DFT results

[PBEsol on HSE06 geometries] periclase (magnesium oxide), Ni_{Mg}, charge 0, spin 1, about Oh symmetry, nucleus: Ni with 6 O at 2.11 Å, part of the defect and with the most spin (remark: not checked against measurements): nickel-61 quadrupolar coupling constant CQ = 0.00 MHz